DFT results

Q: What does DFT-r2SCAN give for Zr15N16 (space group Pmma, No. 51)?
A: The volume is 12.4 Å³/atom.

Task: estimate the r2SCAN+rVV10 result for Sc2HfPt3SnSb2 (space group P-4m2, No. 115).
Answer: volume 21.1 Å³/atom